Compound; Symmetry; Method; Formation energy from the elements [eV/atom]
tetragonal RuTaO5; P4/nmm; r2SCAN+rVV10; -1.78
monoclinic Nb8C; P2_1/m; r2SCAN; -0.17